Computed values

crystal  space group  case  functional  remark  ⁷³Ge Fermi contact hyperfine interaction [MHz]  ⁷³Ge dipolar hyperfine constant T (A∥ = a_iso + 2T) [MHz]
Ge  -  (O_i–S_Ge) defect complex, at the measured lattice, charge +1, spin 1/2, about C1 symmetry, nucleus: Ge with 3 Ge at 2.43 to 2.45 Å, with the most spin  PBEsol on HSE06 geometries  the isotropic part lacks core polarization  -103  -12.5
zinc-blende Si0.5Ge0.5  F-43m, #216  Se_Si defect, an ordered alloy, charge +1, spin 1/2, about Td symmetry, nucleus: Ge with 4 Si at 2.40 Å, 6.6 Å from the atom with the most spin, mean of 12 alike  PBEsol on HSE06 geometries  the isotropic part lacks core polarization  -3.18  0.00